DFT results

Hf2Co3NiSi4 [P-4m2] by r²SCAN -> magnetic moment 0.00 Bohr magnetons per atom
V2Be3B [P6_3/mmc] by r²SCAN -> magnetic moment 0.00 Bohr magnetons per atom
MgSiAsP [Pmc2_1] by r²SCAN+rVV10 -> magnetic moment 0.00 Bohr magnetons per atom
CsCeCuSe3 [Cmcm] by r²SCAN -> magnetic moment 0.00 Bohr magnetons per atom
Ta2Nb2B3C [Cmcm] by GGA-PBE -> magnetic moment 0.00 Bohr magnetons per atom
CsNa2AuTe2 [I4/mmm] by r²SCAN -> magnetic moment 0.00 Bohr magnetons per atom
Tc3Ge [R-3m] by r²SCAN -> magnetic moment 0.00 Bohr magnetons per atom
Cs2TiVCl6 [P-3m1] by r²SCAN+U+rVV10 -> magnetic moment 0.00 Bohr magnetons per atom
K3Cu3Sb2 [R-3m] by r²SCAN+rVV10 -> magnetic moment 0.00 Bohr magnetons per atom
rock-salt SnAs [Fm-3m] by r²SCAN+rVV10 -> magnetic moment 0.00 Bohr magnetons per atom
BiBr3 [C2/m] by GGA-PBE -> magnetic moment 0.00 Bohr magnetons per atom
Na2PdI4 [P4/mmm] by r²SCAN+rVV10 -> magnetic moment 0.00 Bohr magnetons per atom